Simulation summary

Formula; Space group; Case; Method; Remark; Result
hexagonal MoSeTe; #187; +2.4% biaxial strain in the (0001) plane; rev-vdW-DF2; -; "cell length a 3.498 Å; cell length c 13.38 Å; D_calc 7.088 g/cm^3; mean distance to the closest neighbouring atom 2.655 Å; shortest Se–neighbor distance in the first coordination shell 2.586 Å; longest Se bond length in the first coordination shell 2.586 Å"
monoclinic In2YAlN4; #6; -; PBEsol; doubtful; average ε∞ 8.043
TiW; Cmmm; -3% biaxial strain in the (001) plane, other dimensions held; PBEsol; -; "DOS within ~0.2 eV of EF 1.321 states/eV per atom; mean magnitude of the group velocity on the Fermi surface 4.312 10⁵ m/s; strain energy per atom 45.14 meV/atom; average in-plane stress (tensile positive) -16.59 GPa"
shandite Ni3Sn2S2; -; -; PBEsol; -; DOS within ~0.2 eV of EF 0.506 states/eV per atom
FeTeSe; Pmn21; +1.5% uniaxial strain along [010], other dimensions held; PBE; -; lowest optical phonon frequency at Γ (imaginary shown as negative) 119.9 cm⁻¹
MgZnHf2O6; R3; -; SevenNet-l3i5 (machine-learned potential); -; V/N 11.8 A^3/atom
tetragonal Al2NP; #115; on the lattice of Ga2NP; PBE; -; electron effective mass m* 0.22 m₀
TaVCN; P31m; -; PET-OMAD-S (machine-learned potential); without LO-TO splitting; highest phonon wavenumber at q = 0 (without LO–TO splitting) 689 cm⁻¹